Calculated properties

uncovered Ru(0001) compared with a SiOCH surrogate, methylated amorphous SiO2 carrying 2.8 Si-bound CH3 and 1.4 OH per nm², initial uptake of tricarbonyl(1,3-cyclohexadiene)ruthenium after the inhibitor butylphosphonic acid (100 Pa; a layer with a one-molecule gap in each cell wherever it stays, which leaves SiOCH with none), P_prec = 10 Pa; transition-state theory on optB88-vdW//r²SCAN+rVV10 (no better than guessing on published processes) (remark: r2SCAN+rVV10 missed its lab check on sticking probabilities; first steps on ideal surfaces, not a film's selectivity; one patch of a glass that a learned potential made; the limits are for a further step that takes 1 s or no time; the slab may have a lower form; this approach missed its lab check on selectivity; uptake on Ru(0001) is rough); lower limit of log10 of the uptake-rate ratio Ru(0001)/SiOCH at 150 °C -18.8; lower limit of log10 of the uptake-rate ratio Ru(0001)/SiOCH at 250 °C -15.4; orders of magnitude by which uptake on Ru(0001) is faster than on SiOCH at 150 °C, upper limit -17.2; orders of magnitude by which uptake on Ru(0001) is faster than on SiOCH at 250 °C, upper limit -13.5